Simulation summary

Crystal	Symmetry	System	Functional	Remark	Result
the aqueous cleavage of the Si-N bond of Si(OSiH3)3-NHSiH3 (a cluster model of silicon oxynitride) by water	-	3 further explicit waters, in pure water, an alternative to the lowest path found, associative path	r2SCAN-D4/SMD//B3LYP-D4	this method missed its lab check; ωB97M-V's Si-N barriers are far below those from measured etch rates	Gibbs energy barrier at 25 °C (largest rise from the reactants or any minimum reached first) 72.5 kJ/mol
SiI2N(C(CH3)(NCH3))(CH3)* → SiIN(C(CH3)(NCH3))(CH3)* + I* on the Ru/Si-terminated (110) surface of CsCl-type RuSi	-	-	RPBE//rev-vdW-DF2	the saddle has no imaginary mode on a rigid slab	activation barrier from the adsorbed reactant 0.38 eV
clean β-Ga2O3(010)	-	reaction Ga(tfac)3* + 3 H* (on O) → Ga vacancy holding 3 H + Ga(tfac)3(g) (tfac = trifluoroacetylacetonate) at a top Ga atom (originally bonded to 3 O), A = 1.37 nm² per surface cell	rev-vdW-DF2//r2SCAN+rVV10	not checked against measurements; a state may be metastable; crowded by its periodic images; the surface is metastable, as it has a lower form	desorption energy of the etch product 3.31 eV
gas-phase reaction Rh(C5Me5)(cod) + NH3 → Rh(NH2)(cod) + C5Me5H	-	cod: 1,5-cyclooctadiene	r2SCAN-D4//PBE0-D3(BJ)	not checked against measurements	reaction enthalpy at 298 K 208.7 kJ/mol
amorphous InGaZnO4 of low density (4.75 g/cm³)	-	Ga atom (bonded to 4 O; 2.38 Å from the defect) at interstitial H (charge -1; as a hydroxyl; nearest metals Ga at 2.4 Å, In at 2.5 Å, Zn at 2.7 Å, In at 2.9 Å and In at 3.0 Å)	LAK on r2SCAN geometries	such values missed their lab check; a learned potential made the glass; metals trap two of the electrons, and in HSE06 such forms are almost never as stable as charge +1; the sign means little, as η is near 1	quadrupole coupling C_Q of ⁷¹Ga 19.7 MHz
gaseous GaCl3(AsH3)	-	name: (arsine)trichlorogallium	binary-encounter-Bethe (BEB) theory on Hartree-Fock orbitals with an ωB97M-V threshold	not checked against measurements	electron-impact ionization rate coefficient (Maxwellian electrons, kT = 2 eV) 2.7e-16 m³/s; electron-impact ionization rate coefficient (Maxwellian electrons, kT = 3 eV) 2.7e-15 m³/s; electron-impact ionization rate coefficient (Maxwellian electrons, kT = 5 eV) 2e-14 m³/s; electron-impact ionization rate coefficient (Maxwellian electrons, kT = 10 eV) 1.1e-13 m³/s
gas-phase dissociation TaCl4(OSiMe3) → TaCl4 + OSiMe3	-	-	B2GP-PLYP-D3(BJ)//ωB97X-D3(BJ)	not checked against measurements	bond dissociation energy at 0 K 5.18 eV
O vacancy in a stack of amorphous HfO2 sandwiched between Ti3AlC(001) electrodes	-	distance to the outermost electrode plane 3.6 Å, interface 2, in am-HfO2, coordination 3 Hf, sheet density 7.2×10¹³ cm⁻²	LAK	one site in one model; only its sign was checked against measurements	shift of the electron barrier (positive if the effective work function rises) -0.06 eV
clean Ru(0001) vs. amorphous Ta2O5 with 4.7 OH/nm²	-	initial uptake of bis(ethylcyclopentadienyl)ruthenium after the inhibitor trimethoxy(propyl)silane (100 Pa; a layer with a one-molecule gap in each cell wherever it stays), precursor gas at 10 Pa	transition-state theory on r2SCAN+rVV10 (no better than guessing on published processes)	this method missed its lab check on sticking probabilities; first steps on ideal surfaces, not a film's selectivity; one patch of a glass that a learned potential made; the slab has a lower form; this approach missed its lab check on selectivity; uptake on Ta2O5 is rough	log10 of the uptake rate on Ru(0001) over that on Ta2O5 (250 °C) 14.1
breakdown of Ir(C2H4)(CO)3 already adsorbed on Al/Ir-terminated IrAl(110) into Ir(CO)3* and C2H4*	-	-	r2SCAN+rVV10//rev-vdW-DF2	this method puts whole depositions too far uphill	reaction energy (each species adsorbed separately) -0.49 eV
gas-phase ligand exchange RhCp(CO)2 + Al(CH3)3 → Rh(CH3)(CO)2 + Al(CH3)2Cp	-	-	transition-state theory with Eckart tunneling on PW6B95-D3(BJ)//ωB97X-D3(BJ)	not checked against measurements; in ωB97M-V at 300 °C it's limited by the products' separation, so only an upper bound; part of the path wasn't followed, so the barrier may be higher	log10 of the rate constant in cm³ molecule⁻¹ s⁻¹ (100 °C, high-pressure limit) -28.6; log10 of the rate constant in cm³ molecule⁻¹ s⁻¹ (200 °C, high-pressure limit) -24.3; log10 of the rate constant in cm³ molecule⁻¹ s⁻¹ (300 °C, high-pressure limit) -21.7; log10 of the rate constant in cm³ molecule⁻¹ s⁻¹ (400 °C, high-pressure limit) -20.5
H3PO4-promoted aqueous hydrolysis of the Si–H bond in a SiH(SiH3)2-H cluster representing silicon	-	reactants plus 3 explicit H2O, etchant conc. 1 M, direct non-adduct route	ωB97M-V/SMD//B3LYP-D4	this method missed its lab check; the change with temperature is unreliable	Gibbs energy barrier at 80 °C (largest rise from the reactants or any minimum reached first) 144.4 kJ/mol; log10 of the Eyring rate per bond in s⁻¹ (80 °C, 1 mol/L of etchant) -8.5; Gibbs energy barrier at 160 °C (largest rise from the reactants or any minimum reached first) 159.9 kJ/mol; log10 of the Eyring rate per bond in s⁻¹ (160 °C, 1 mol/L of etchant) -6.3
silicon (100)-(2×1) with a single hydrogen on each dimer atom	-	etch step Cl2(g) → Cl (on a further Si) + Cl (on the site's own Si and its neighbour Si), with the surface's Si-Si (the named bond) parted (the first reaction of Cl2 near the Si-Si dimer bond of (*Si)2(*SiH)SiCl), A = 1.18 nm² per surface cell	HSE06-D3(BJ)//r2SCAN+rVV10	not checked against measurements	adsorption energy before reaction (negative if bound) -0.30 eV; reaction energy (from the separated reactants to the product) -1.59 eV
beta-trisilicon tetranitride	P63/m	tantalum incorporated on the silicon sublattice (Ta_{Si})	DFT-r2SCAN	this charge state isn't settled	Bader charge of the Ta atom (defect charge +1) 2.61 e; Bader charge of the Ta atom (defect charge 0) 2.28 e; Bader charge of the Ta atom (defect charge -1) 1.98 e; Bader charge of the Ta atom (defect charge -4) 1.80 e
interstitial N at the Σ5 (310)[001] symmetric tilt grain boundary in θ-CuAl2	-	most stable site, solute coverage of 1 atom per 0.91 nm²	DFT-r2SCAN	-	shortest N-Al distance from the solute 1.88 Å; Voronoi volume of the N solute 10.3 Å³
an extra N atom in amorphous MoN	-	mean over cells, most stable site half filled in equilibrium with ideal N2 gas	DFT-r2SCAN	not checked against measurements; a most stable site has a host atom moved to another place, and a lower one may have been missed; a learned potential made the glass	log10 of the gas pressure in bar (25 °C) -15.5; log10 of the gas pressure in bar (100 °C) -10.5; log10 of the gas pressure in bar (400 °C) -1.9
Cl-covered Si(001)-2×1	-	reaction GeH4(g) + Cl* → GeH3* + HCl(g) (exchange with a surface group; the two bonds swap partners) at a surface Ge atom next to Ge, 2.36 nm² cell	rev-vdW-DF2//r2SCAN+rVV10	not checked against measurements	activation barrier (from the adsorbed state) 1.39 eV; transition-state energy (relative to the separated reactants) 1.26 eV; reverse barrier (from the adsorbed products) 1.04 eV
gaseous Ag(PF3)	-	name: (trifluorophosphine)silver	r2SCAN-D4//ωB97X-D3(BJ)	not checked against measurements	vertical ionization energy 7.22 eV; adiabatic ionization energy 6.61 eV; vertical electron affinity 1.22 eV; adiabatic electron affinity 1.53 eV; anion vertical detachment energy 1.67 eV
isolated Mo atom on substrate-free 1H-NbS2 single layer with a through-thickness S divacancy, one S atom missing from each face at the same lateral site	-	-	r2SCAN+rVV10 on rev-vdW-DF2 geometries	not checked against measurements; noisy, as this method makes the sheet falsely magnetic	barrier to pass through the sheet from where it lands 2.31 eV
cubic indium monoantimonide	F-43m	coherent twin boundary on (111), rotation twin, in-plane biaxial strain of −2%, repeat distance 34 Å along the normal	HSE06 on r2SCAN geometries	not checked against measurements; a shift away from the gap comes only from the repetition	calculated band gap narrowing -0.002 eV; valence band edge relative to the perfect crystal's 0.007 eV; conduction band edge relative to the perfect crystal's 0.008 eV
initially bare Ge(100), with buckled dimers (p(2×2)), after adsorbing 4.7 Cl per nm²	-	removal of one surface atom as GeCl4(g), 1.28 nm² cell	r2SCAN+rVV10	not checked against measurements; an upper bound	removal energy (at the easiest site found, with any ligands taken from the surface) 4.88 eV
Sb on Ge's site in free-standing monolayer GeS (puckered)	-	-	r2SCAN+rVV10	a lower bound, as the guest's own compounds aren't counted; not checked against measurements	formation energy when neutral (Ge-rich, with Sb from solid Sb) 1.10 eV; formation energy when neutral (S-rich, with Sb from solid Sb) 0.78 eV
gas-phase dissociation Sn(NEtMe)3 → Sn(NEtMe)2 + NEtMe	-	-	B2GP-PLYP-D3(BJ)//ωB97X-D3(BJ)	not checked against measurements	bond dissociation energy at 0 K 0.73 eV
clean Si0.75Ge0.25(001)-2×1	-	band of the bend of SiH bonded to two Cl and Si (the lower in wavenumber of 2 such; one mode per cell) at the reacting site after the step SiH2Cl2(g) → SiHCl2* + H* (at the two atoms of one dimer (bare Si and bare Si)), A_cell = 2.4 nm²	r2SCAN+rVV10	the product may have lower forms	harmonic wavenumber 742 cm-1; harmonic wavenumber with D in place of H 579 cm-1